DFT results

r2SCAN ΔSCF on r2SCAN+rVV10 geometries predicts that a C atom (in C9H24HfN3; bonded to 3 H and N; one of 3 alike) of the adsorbed product of the step O-H* + Hf(NEtMe)4 → O-Hf(NEtMe)3* + HNEtMe on a-SiO₂ functionalized with OH at 4.1 groups/nm² (coverage 0.69 per nm²) (remark: its lab check passed, but had no case like this; one small patch, and a learned potential made the glass; the surface is metastable, as it has a lower form; the product may have lower forms) has a binding energy E_b of the carbon 1s level with respect to the vacuum level of the surface without adsorbates (calibrated to one measured line) of 291.12 eV.